fluorine-terminated m-ZrO2(-111) with a F surface density of 18.0 nm⁻², reaction Zr* + F* + CH3SH(g) → Zr(SCH3)* + HF(g) at a top Zr atom (originally bonded to 6 F; already out on the surface, 6.4 Å from its lattice site), rebuilt surface structure, A_cell = 1.33 nm² | ωB97M-V//r2SCAN+rVV10 (remark: not checked against measurements; the surface has many rebuilt forms, and lower ones may exist; the surface is metastable, as it has a lower form) | reaction energy of the ligand's uptake 0.79 eV